DFT results

Calculations on C substituting for N in Sr3IrN3 (P63/m) (1 in 12) with HISS (remark: doubtful: the cell isn't fully relaxed) yield a density of states within about 0.4 eV of the Fermi level of 0.155 states/eV per atom. Calculations on rubidium replacing cesium in Cs$_2$TaBr$_2$I$_4$ (#12) (on 1 of 8 sublattice sites) with PBEsol yield a density of states within about 0.4 eV of the Fermi level of 0.708 states/eV per atom.